Computed values

cubic F6 Nb1 V1 (Fm-3m, no. 225) by GGA-PBE -> theoretical band gap 0.00 eV